First-principles data

compound	system	theory	remark	normalized out-of-plane polarization P/P<sub>bulk</sub> in the middle of the film [%]
a shorted capacitor of wurtzite Al0.86Sc0.14N (0001) between N-ended TaN(111) electrodes	8 cation planes thick, ordered alloy with zigzag chains of the rarer cation, rock-salt TaN strained to fit the film, abrupt single-domain model	r²SCAN+rVV10	not checked against measurements; an electrode reconstructed	99
short-circuited capacitor of tetragonal P4mm PbTiO<sub>3</sub>(001) with Co-terminated CoAl(001) electrodes	16 cation planes, lower termination TiO<sub>2</sub>, upper termination PbO, CsCl-structured CoAl electrodes epitaxially strained to the film, no intermixing, single domain, P toward the lower interface	r²SCAN+rVV10	not checked against measurements; carriers spilled into the film in r2SCAN+rVV10, so barriers and fields reflect a pinned band edge, not the interface	85
Ru(0001)/w-Al<sub>0.67</sub>Sc<sub>0.33</sub>N(0001)/Ru(0001) junction in short circuit	t = 10 cation layers, cation-ordered alloy (minority species in zigzag chains), Ru (hcp) lattice-matched to the film by straining the metal, abrupt monodomain model	r²SCAN+rVV10	not checked against measurements	102
short-circuited Al(001)/PbZr<sub>0.5</sub>Ti<sub>0.5</sub>O<sub>3</sub>(001)/Al(001) capacitor with a tetragonal P4mm film	16 cation planes thick, ending in (Zr,Ti)O2 below and PbO above, ordered alloy, fcc Al strained to fit the film, abrupt single-domain model, polarized away from the top interface	r²SCAN+rVV10	not checked against measurements	96
CoSi<sub>2</sub>(001)/Pca2_1-Hf<sub>0.5</sub>Zr<sub>0.5</sub>O<sub>2</sub>(001)/CoSi<sub>2</sub>(001) junction in short circuit with Si termination of both electrodes	8 cation planes thick, ordered alloy, fluorite-type CoSi2 strained to fit the film, abrupt single-domain model, polarization counted from cubic fluorite, with 1/2 N added for each outermost cation at its top interface, polarized toward the top interface	r²SCAN+rVV10	not checked against measurements; the electrode is strained by up to 5.1%	92
orthorhombic (Pca2_1) Hf<sub>0.5</sub>Zr<sub>0.5</sub>O<sub>2</sub>(001) ferroelectric capacitor with Mo(110) electrodes at zero bias	thickness: 8 cation planes, alloy: ordered, electrodes: bcc Mo strained to the film, model: abrupt, single-domain, P reference: cubic fluorite, top interface: 100% Sc on the outermost cation sites and 1/2 O removed per site, P direction: top to bottom	r²SCAN+rVV10	not checked against measurements	81